Calculated properties

* Cd2SnO4 (Pbam): HSE06 calculated Eg (direct) 2.09 eV, calculated Eg (with SOC) 2.05 eV
* Cd2ZnTe2S (Cmc21): HSE06 calculated Eg (direct) 1.94 eV
* AlCdSbTe (R3m): HSE06 calculated Eg (direct) 1.66 eV, calculated Eg (with SOC) 1.40 eV
* Mg₄GeS₆ (Cc): HSE06 calculated Eg (direct) 3.20 eV, calculated Eg (with SOC) 3.20 eV, calculated density 2.46 g/cm^3, energy above the convex hull of competing phases 55 meV per atom
* magnesium cadmium telluride MgCdTe₂ (P3m1): HSE06 calculated Eg (direct) 2.22 eV, calculated Eg (with SOC) 1.93 eV
* Bi3In5Se12 (Ia-3d): HSE06+D3 calculated Eg (direct) 2.05 eV, calculated Eg (with SOC) 1.54 eV, calculated density 6.64 g/cm^3, energy above the convex hull of competing phases 84 meV per atom
* gadolinium molybdate (C2/c): HSE06 calculated Eg (direct) 4.70 eV
* In2SnSe4 (C2/m): HSE06 calculated Eg (direct) 0.83 eV